First-principles data

Q: What does PET-OMat-S (machine-learned potential) give for AgAu3 (Pm-3m) (cell parameters taken from CuAu3)?
A: The polycrystalline P-wave velocity is 3.640 km/s, the S-wave velocity of the polycrystalline material is 1.327 km/s and the elastic-constant Debye temperature TD is 176.3 K.

Task: estimate the PBEsol result for SnSiO4 (F-43m).
Answer: polycrystalline P-wave velocity 7.322 km/s, S-wave velocity of the polycrystalline material 2.951 km/s and elastic-constant Debye temperature TD 352.9 K

Task: estimate the MACE-MPA-0 (machine-learned potential) result for Li2LaGa (Fm-3m).
Answer: polycrystalline P-wave velocity 4.415 km/s, S-wave velocity of the polycrystalline material 2.453 km/s and elastic-constant Debye temperature TD 298.2 K

Task: estimate the PET-OMAD-S (machine-learned potential) result for AuZn3 (Pm-3m).
Answer: polycrystalline P-wave velocity 3.681 km/s, S-wave velocity of the polycrystalline material 1.436 km/s and elastic-constant Debye temperature TD 198.7 K